{"compound": "Ga-site Pb in free-standing GaS single layer", "method": "rev-vdW-DF2", "remark": "such values missed their lab check", "(0/+) defect level above the top of the valence band [eV]": 1.14, "donor ionization energy (0/+) [eV]": 1.29, "CTL (+1/0) w.r.t. vacuum [eV]": -5.30, "acceptor ionization energy (-/0) [eV]": 1.71, "(-/0) defect level below the bottom of the conduction band [eV]": 0.72, "CTL (0/-1) w.r.t. vacuum [eV]": -4.73}
{"compound": "ordered Mg0.5Zn0.5Se", "space_group": "P-4m2, no. 115", "system": "magnesium-site niobium (Nb_{Mg}), an ordered alloy", "method": "DFT-HSE06", "remark": "less sure for a partly filled d or f shell; the host's gap may be too narrow", "(+/2+) defect level above the top of the valence band [eV]": 0.81, "(+/2+) defect level below the bottom of the conduction band [eV]": 2.14, "(0/+) defect level above the top of the valence band [eV]": 2.53, "donor ionization energy (0/+) [eV]": 0.41}
{"compound": "4H-silicon carbide", "system": "silicon-site zinc (Zn_{Si}), on the hexagonal site of Si, net spin 2 μB at charge 0 and 1 μB at charge -1, in a metastable form at charge 0 and -1", "method": "DFT-r2SCAN", "remark": "the spin is unsure; this method missed its lab check", "acceptor ionization energy (-/0) [eV]": 0.48, "(-/0) defect level below the bottom of the conduction band [eV]": 2.12}
{"compound": "rutile magnesium fluoride", "system": "fluorine-site bromine (Br_{F})", "method": "r2SCAN with HSE06 band edges", "remark": "the host's gap may be too narrow", "(0/+) defect level above the top of the valence band [eV]": 2.36, "donor ionization energy (0/+) [eV]": 7.11}
{"compound": "CuAu-I ordered In0.5Ga0.5As", "system": "gallium-site iridium (Ir_{Ga}), an ordered alloy, in its lowest form at each charge", "method": "DFT-r2SCAN", "remark": "the spin is unsure; not checked against measurements", "(0/+) defect level above the top of the valence band [eV]": 0.29, "pressure coefficient of ε(+1/0) − EV [meV/GPa]": -7, "pressure dependence of the (+1/0) level depth below EC, d(EC − ET)/dP [meV/GPa]": 103}
{"compound": "MgZnO2", "space_group": "Pmc21", "system": "interstitial Cu, an ordered alloy", "method": "DD-RSH-CAM + a hydrogenic model with r2SCAN's band mass", "remark": "a lower state may be missing; less sure for a partly filled d or f shell; the host's gap may be too wide; this method missed its lab check", "(0/+) defect level above the top of the valence band [eV]": 5.65, "donor ionization energy (0/+) [eV]": 0.08}
{"compound": "sapphire (alumina)", "system": "germanium-hafnium pair (Ge_{Al}–Hf_{Al}), in its lowest form at each charge", "method": "DFT-r2SCAN", "remark": "not checked against measurements", "acceptor ionization energy (-/0) [eV]": 5.92, "pressure coefficient of ε(0/-1) − EV [meV/GPa]": 22, "pressure dependence of the (0/-1) level depth below EC, d(EC − ET)/dP [meV/GPa]": 27}
{"compound": "HfZrO4", "space_group": "P21", "system": "Rh on Zr's site, an ordered alloy", "method": "DFT-HSE06", "remark": "not converged with the cell's size; less sure for a partly filled d or f shell; a charge may not be stable; the carriers may be the host's own; the host's gap may be too narrow", "(2+/3+) defect level above the top of the valence band [eV]": 0.27, "(2+/3+) defect level below the bottom of the conduction band [eV]": 5.46}
{"compound": "zeta-niobium pentoxide", "system": "niobium-site platinum (Pt_{Nb})", "method": "G₀W₀@r2SCAN + r2SCAN relaxation energies", "remark": "spin-orbit coupling matters here, and is left out; less sure for a partly filled d or f shell; a lower state may be missing; a charge may not be stable; the host's gap is unsure; not converged with the cell's size; not checked against measurements", "(2-/-) defect level above the top of the valence band [eV]": 3.77}
{"compound": "beta-silicon nitride", "system": "silicon-site iron (Fe_{Si}), in its lowest form at each charge", "method": "DFT-HSE06", "remark": "the spin is unsure; not checked against measurements", "acceptor ionization energy (-/0) [eV]": 0.75, "pressure coefficient of ε(0/-1) − EV [meV/GPa]": 2, "pressure dependence of the (0/-1) level depth below EC, d(EC − ET)/dP [meV/GPa]": 12}
{"compound": "α-quartz silica", "space_group": "P3221, no. 154", "system": "tin-fluorine pair (Sn_{Si}–F_{i}), in its lowest form at each charge", "method": "DFT-r2SCAN", "remark": "not checked against measurements", "acceptor ionization energy (-/0) [eV]": 0.92, "pressure coefficient of ε(0/-1) − EV [meV/GPa]": 38, "pressure dependence of the (0/-1) level depth below EC, d(EC − ET)/dP [meV/GPa]": 55}
{"compound": "zinc-blende GaSb", "space_group": "F-43m", "system": "interstitial Li", "method": "HSE06 + a hydrogenic model with r2SCAN's band mass", "remark": "an unsure finite-size correction; a lower state may be missing; spin-orbit coupling matters here, and is left out; this method missed its lab check", "(0/+) defect level above the top of the valence band [eV]": 0.88, "donor ionization energy (0/+) [eV]": 0.00}
{"compound": "ordered Mg0.125Zn0.875Se", "space_group": "F-43m, no. 216", "system": "magnesium-site phosphorus (P_{Mg}), an ordered alloy", "method": "G₀W₀@r2SCAN + r2SCAN relaxation energies", "remark": "the host's gap may be too narrow; not converged with the cell's size; not checked against measurements", "(0/+) defect level above the top of the valence band [eV]": 1.96, "acceptor ionization energy (-/0) [eV]": 2.38}
{"compound": "zinc-blende cadmium sulfide", "space_group": "F-43m, no. 216", "system": "sulfur-site bismuth (Bi_{S})", "method": "r2SCAN with HSE06 band edges", "remark": "spin-orbit coupling matters here, and is left out; a charge may not be stable; this method missed its lab check", "(+/2+) defect level above the top of the valence band [eV]": 0.47, "(+/2+) defect level below the bottom of the conduction band [eV]": 1.64}
{"compound": "ordered Ga0.5Al0.5Sb", "space_group": "P-4m2, no. 115", "system": "antimony-site hydrogen (H_{Sb}), an ordered alloy", "method": "DFT-HSE06", "remark": "a charge may not be stable; spin-orbit coupling matters here, and is left out", "(0/2+) defect level above the top of the valence band [eV]": 0.30, "(0/2+) defect level below the bottom of the conduction band [eV]": 0.80}
{"compound": "2H-molybdenum diselenide", "space_group": "P63/mmc, no. 194", "system": "molybdenum-site iron (Fe_{Mo})", "method": "r2SCAN+rVV10 with HSE06 band edges", "remark": "less sure for a partly filled d or f shell; this method missed its lab check", "(0/+) defect level above the top of the valence band [eV]": 0.30, "donor ionization energy (0/+) [eV]": 1.09, "acceptor ionization energy (-/0) [eV]": 0.83, "(-/0) defect level below the bottom of the conduction band [eV]": 0.56}
{"compound": "c-boron monoarsenide", "system": "Cu incorporated on the B sublattice, in its lowest form at each charge", "method": "DD-r2SCAN", "remark": "not checked against measurements", "(2-/-) defect level above the top of the valence band [eV]": 1.02, "pressure coefficient of ε(-1/-2) − EV [meV/GPa]": 1, "pressure dependence of the (-1/-2) level depth below EC, d(EC − ET)/dP [meV/GPa]": -7}
{"compound": "ordered Ga0.125Al0.875N", "space_group": "Cm, no. 8", "system": "gallium-site rhenium (Re_{Ga}), an ordered alloy", "method": "G₀W₀@r2SCAN + r2SCAN relaxation energies", "remark": "spin-orbit coupling matters here, and is left out; less sure for a partly filled d or f shell; the host's gap may be too narrow; not converged with the cell's size; not checked against measurements", "(0/+) defect level above the top of the valence band [eV]": 3.54}
{"compound": "C", "space_group": "Fd-3m", "system": "Zr on C's site, net spin 0 μB at charge 0 and 1 μB at charge -1", "method": "DFT-r2SCAN", "remark": "this method missed its lab check", "acceptor ionization energy (-/0) [eV]": 4.23, "(-/0) defect level below the bottom of the conduction band [eV]": 0.13}
{"compound": "zinc orthostannate", "space_group": "P4122, no. 91", "system": "tin-site palladium (Pd_{Sn})", "method": "DFT-HSE06", "remark": "less sure for a partly filled d or f shell; the host's gap may be too narrow", "acceptor ionization energy (-/0) [eV]": 2.94, "(-/0) defect level below the bottom of the conduction band [eV]": 0.37}
{"compound": "ordered In0.25Al0.75As", "space_group": "P-43m, no. 215", "system": "aluminum-site hafnium (Hf_{Al}), an ordered alloy", "method": "r2SCAN with HSE06 band edges + a polaron self-interaction correction", "remark": "spin-orbit coupling matters here, and is left out; less sure for a partly filled d or f shell; this method missed its lab check", "(0/+) defect level above the top of the valence band [eV]": 1.61, "donor ionization energy (0/+) [eV]": 0.54}
{"compound": "wurtzite GaN", "space_group": "P63mc", "system": "Li on Ga's site next to Mn on Ga's site, in its lowest form at each charge", "method": "DD-r2SCAN", "remark": "not checked against measurements", "acceptor ionization energy (-/0) [eV]": 1.45, "pressure coefficient of ε(0/-1) − EV [meV/GPa]": 10, "pressure dependence of the (0/-1) level depth below EC, d(EC − ET)/dP [meV/GPa]": 27}
{"compound": "interstitially incorporated Co in amorphous AlN", "system": "mean over cells' lowest sites", "method": "HSE06 on r2SCAN geometries", "remark": "not checked against measurements; a learned potential made the glass; charge or spin leaves the guest in some cells", "(2+/3+) defect level above the top of the valence band [eV]": 0.18}
{"compound": "zircon-type hafnium silicate", "system": "lanthanum-silicon pair (La_{Hf}–Si_{Hf}), in its lowest form at each charge", "method": "DFT-r2SCAN", "remark": "not checked against measurements", "(2-/-) defect level above the top of the valence band [eV]": 4.57, "pressure coefficient of ε(-1/-2) − EV [meV/GPa]": 76, "pressure dependence of the (-1/-2) level depth below EC, d(EC − ET)/dP [meV/GPa]": -51}